First-principles data

Q: What does HSE give for interstitial O in amorphous InGaZnO4 (cooling rate of 3 × 10¹² K/s) (at a site where it rests at charge 0 as a peroxide ion, with O bonded to Ga at 2.06 Å, In at 2.37 Å, In at 2.44 Å, and O bonded to Ga at 1.86 Å, In at 2.44 Å) (remark: a learned potential made the glass; not checked against measurements, and a related check on crystals missed; a single hole may be bound too weakly; one site in one model; includes a lasting rearrangement of the glass)?
A: The E_c − ε(1-/0) is 0.42 eV and the ε(1-/0) − E_v is 2.16 eV.